Calculated properties

1. B1 La1 Se3 (Pna2_1, No. 33): DFT (PBE) theoretical density 5.23 g/cm³, E_hull (compound itself excluded from the hull) 35 meV/atom, atomization energy per atom 4.74 eV atom⁻¹
2. Al1 Pt1 Sr1 (Pnma, No. 62): DFT (r2SCAN) E_f -0.9 eV atom⁻¹